RbSnP [P3m1] was studied in WC, where its hole effective mass mh* harmonically averaged over directions equals 0.363 mₑ.